optB88-vdW//rev-vdW-DF2 predicts that the loss of one H atom from adsorbed H2O to the Mo(110) surface, leaving OH* and H*, at an oxygen precoverage of 10.7 atoms per nm² (1.12 nm² surface supercell) (remark: the same calculation in rev-vdW-DF2 missed its lab check on clean surfaces' barriers; the layer has a lower arrangement that the search missed; counts from the reactant's rearranged layer; any barrier to entering the layer is left out) has a transition-state energy referenced to the vapour-phase reactant of 0.01 eV.